Crystal  Space group  Method  Result
CsGdMgTe3  #63  r2SCAN+rVV10  electron DOS effective mass 19 m_e; CB effective density of states at 300 K 2.1e+21 cm⁻³; energy separation to the next conduction band of the same spin 0.00 eV; hole mass 0.66 m_e; DOS effective mass m*_DOS (holes) 1.0 m_e; NV (300 K) 2.7e+19 cm⁻³
AmCm3V4O16  #21  r²SCAN  electron DOS effective mass 14 m_e; CB effective density of states at 300 K 1.4e+21 cm⁻³; energy separation to the next conduction band of the same spin 0.65 eV; energy separation to the opposite-spin conduction band minimum 0.71 eV; hole mass 31 m_e; DOS effective mass m*_DOS (holes) 8.9 m_e